Calculated properties

Compound  System  Theory  Remark  Result
gaseous SnCl2(NEtMe)  name: dichloro(ethylmethylamido)tin  PBE0-D3(BJ)//ωB97X-D3(BJ)  not checked against measurements  vertical ionization energy 8.68 eV; vertical electron affinity 2.36 eV; electron affinity (adiabatic) 2.94 eV; vertical electron detachment energy of the anion 3.54 eV
gaseous Mg(NEt2)(OH)  name: (diethylamido)(hydroxo)magnesium  B2GP-PLYP-D3(BJ)//ωB97X-D3(BJ)  not checked against measurements  vertical ionization energy 7.41 eV; first adiabatic ionization energy 7.19 eV; electron affinity (adiabatic) 0.23 eV; vertical electron detachment energy of the anion 0.96 eV